DFT results

Q: What does r²SCAN give for Cd4MgS3Se2 [Cm]?
A: The CBM effective mass is 0.16 m0.

Q: What does optB88-vdW give for the (110) face of Ir-Rh-Zn-Al compound IrRhZnAl [F-43m] (10.5-Å-thick slab)?
A: The E_vac − E_F is 5.03 eV.